Computed values

r2SCAN+rVV10 gives a bilayer of GaSe-type GaInSe2 (Se-Ga-In-Se from the bottom) with its upper layer shifted 5/6 of the cell's long diagonal from AbbA AccA stacking (sites lettered from the bottom, anions in capitals, AbbA BaaB is at 1/3) (remark: not checked against measurements) a ΔE w.r.t. AbbA BaaB stacking of 47.38 meV per unit cell, a vdW gap d_vdW (atomic plane to atomic plane) of 3.612 Å and a potential step (top vacuum minus bottom vacuum) of -471.6 mV.